{"compound": "Co-Cu compound CoCu₈", "space_group": "I4/mmm, No. 139", "system": "(001) face, t_film = 7.1 Å", "method": "DFT-PBEsol", "remark": "doubtful", "net moment [μB per atom]": 0.06}
{"compound": "CS₃Sc₄", "space_group": "I4/mmm, No. 139", "method": "PET-OMat-S (machine-learned potential)", "energy of formation [eV per atom]": -1.58}
{"compound": "Sr-Ir-Pd-Ga compound SrIrPdGa₂", "space_group": "P4/nmm, No. 129", "system": "(100) face, t_film = 4.3 Å", "method": "DFT (LDA)", "theoretical band gap [eV]": 0.00}
{"compound": "Y₂Sc₃In₂N₇ (yttrium scandium indium nitride)", "space_group": "I4mm, No. 107", "system": "O replacing N (O_N) (next to 5 Sc and 1 Y), 14.3% O doping", "method": "DFT-PBEsol", "theoretical gap between filled and empty levels [eV]": 0.000}
{"compound": "Mn-Fe compound MnFe₇", "space_group": "I4/mmm, No. 139", "system": "(100) face, t_film = 9.9 Å", "method": "HISS", "theoretical band gap [eV]": 0.00}
{"compound": "SrCa₂Zn₂Si₂ (strontium calcium zinc silicide)", "space_group": "R3̄m, No. 166", "system": "(112̄0) face, t_film = 4.2 Å", "method": "r²SCAN+SOC", "remark": "doubtful: it includes the strain energy of another functional's geometry", "surface energy [J/m²]": 0.90}
{"compound": "nickel(II) selenite (NiSeO₃)", "space_group": "Pnma, No. 62", "system": "(100) face, t_film = 5.8 Å", "method": "DFT-HSE06", "remark": "not the ground state", "theoretical band gap [eV]": 3.45}
{"compound": "C₂InSZr₄", "space_group": "P6̄m2, No. 187", "system": "neutral antisite S on the C sublattice (S_C), pure-element reservoirs, 32-atom supercell", "method": "r²SCAN+SOC", "remark": "doubtful: it includes the strain energy of another functional's geometry", "defect formation energy [eV]": -0.31}
{"compound": "LaPdAs (lanthanum palladium arsenide)", "space_group": "P6₃/mmc, No. 194", "method": "DFT-HSE06", "remark": "doubtful: the average over energy may be far from the value at the Fermi level itself, and can even change the other way", "density of states within about 0.4 eV of the Fermi level [states/eV per atom]": 0.316}
{"compound": "V₃Ga₂N (vanadium gallium nitride)", "space_group": "P4₁32, No. 213", "method": "mBEEF", "density of states within about 0.4 eV of the Fermi level [states/eV per atom]": 0.590}
{"compound": "FeZnSn2O6", "space_group": "R3", "system": "neutral O vacancy (site 1 of 2), 40-atom cell", "method": "DFT-r2SCAN", "remark": "doubtful: the cells may differ in a second way, such as a distortion that only some of them made, so their differences needn't come from the stated change", "density of states within about 0.4 eV of the Fermi level [states/eV per atom]": 0.125, "spin polarisation near the Fermi level [%]": -84.17}
{"compound": "TaWN (tantalum tungsten nitride)", "space_group": "P4/nmm, No. 129", "system": "Sb replacing Ta (Sb_Ta), 1 of 8 replaced", "method": "DFT (LDA)", "density of states within about 0.4 eV of the Fermi level [states/eV per atom]": 0.275}
{"compound": "trichromium dicarbide (Cr₃C₂)", "space_group": "Cmcm, No. 63", "system": "Cu replacing Cr (Cu_Cr) (site 1 of 2), 1 of 18 replaced", "method": "BEEF-vdW", "remark": "doubtful: it includes the strain energy of another functional's geometry", "substitution energy [eV]": 2.20}
{"compound": "orthorhombic PtSi", "space_group": "Pnma", "system": "Al substituting for Pt, 1 in 16", "method": "DFT-PBEsol", "remark": "doubtful", "substitution energy [eV]": 2.01}
{"compound": "MgSSe₃Ta₂", "space_group": "Pmn2₁, No. 31", "method": "DFT-PBEsol", "volume [Å³ per atom]": 19.5}
{"compound": "HfPt2S3Se3", "space_group": "P3m1", "method": "HSEsol", "theoretical widest gap near the Fermi level [eV]": 0.713, "theoretical gap between filled and empty levels [eV]": 0.713}